| formula | space group | theory | remark | result | experiment |
|---|---|---|---|---|---|
| Sr2AuAl3 | Fmmm | r2SCAN meta-GGA | - | permittivity at 633 nm (ε1) -8.9; permittivity at 633 nm (ε2) 5.8 | - |
| CrRh | Cmmm | r2SCAN meta-GGA | - | nearest neighbours (Cr–Cr) 2.45 Å; nearest neighbours (Cr–Rh) 2.61 Å | - |
| GaTeBr | Cmc2$_{1}$ | r²SCAN + spin-orbit coupling | - | valence spin splitting 41 meV; valence spin splitting coefficient α 0.99 eV Å; conduction spin splitting 33 meV | - |
| Ba4SbAsCl2 | P2/m | r²SCAN + spin-orbit coupling | - | valence spin splitting 0.00 meV; valence spin splitting coefficient α 0.00 eV Å; conduction spin splitting 0.00 meV; conduction spin splitting coefficient α 0.00 eV Å | - |
| VP2O4Cl7 | P-1 | r²SCAN+rVV10 shifted to the HSE06 gap | - | onset of direct absorption at 1 per μm 3.18 eV; theoretical onset above band gap 0.02 eV; onset of direct absorption at 10 per μm 3.19 eV; direct absorption at 589 nm 0.00 per μm; efficiency of an ideal solar cell 0.5 μm thick by direct absorption 2.9 % | - |
| LaSb | P4/mmm | r²SCAN+rVV10 | metallic, and in good metals electrons carry most of the heat | bulk over shear modulus 4.22; longitudinal sound speed 3.38 km/s; transverse sound speed 1.44 km/s; mean sound speed 1.62 km/s; Debye temperature 156 K; minimum lattice thermal conductivity 0.36 W/(m K) | LaSb (Fm-3m): Debye temperature 211 K |
| KSnAs | P6$_{3}$mc | r²SCAN+rVV10 | - | bulk over shear modulus 1.56; longitudinal sound speed 3.71 km/s; transverse sound speed 2.18 km/s; mean sound speed 2.41 km/s; Debye temperature 229 K; minimum lattice thermal conductivity 0.45 W/(m K) | - |
| V4Si4O13 | P-1 | r²SCAN+U | - | elastic constant (C45) 1.5 GPa; elastic constant (C46) 6.2 GPa; elastic constant (C56) -3.0 GPa | - |